Calculated properties

According to ωB97M-V/SMD//B3LYP-D4, intermediate, acid hydrolysis of In-P in In(OH)2(H2O)-PH2 by H3O⁺ (aq), InP cluster model (4 further explicit waters, etchant at 1 mol/L, hydrolysis; at this point: with the bond whole and no new group other than water on the metal) has a Wiberg bond order between the central In and the leaving P of 0.48, a central In atomic charge (IAO) of 1.49 e and an IAO charge on the leaving P of 0.21 e.